Calculated properties

HSE06-D3(BJ)//r2SCAN+rVV10 predicts that the reaction O-Mg(C5H5)* + O3 → O-Mg(C5H5O3)* (oxidant's insertion; following O-H* + MgCp2 → O-Mg(C5H5)* + CpH; the grafted Mg is bonded to one O and one OH of the surface) on α-cristobalite SiO$_{2}$(101) with single silanols (one OH per surface Si) at 4.9 per nm² (1.63 nm² cell) (remark: not checked against measurements; a barrierless path may exist; a higher saddle may lie on the way; a spin crossing wasn't calculated; its electronic state is in doubt; one determinant describes ozone poorly; other bonds change too; the saddle covers only part of the step; the saddle may be that of another motion) has an activation energy of the reverse reaction starting from an intermediate of 1.54 eV and an overall reaction barrier, maximum energy rise from any state to a subsequent state of 0.47 eV. HSE06-D3(BJ)//r2SCAN+rVV10 gives the etch step PF3(g) → F (on 3 Sr and 1 Ti) + PF2 (on 1 O and 2 Sr), with the surface's Ti-O, Sr-O and Sr-O parted (PF3 breaking its P-F bond) on SrO termination of the clean tetragonal SrTiO$_{3}$(001) surface (1.21 nm² cell) (remark: not checked against measurements; the path starts from an adduct; the saddle covers only a later part of the step; the saddle covers only part of the step; the saddle may be that of another motion) an E$_{a}$,rev of 0.27 eV.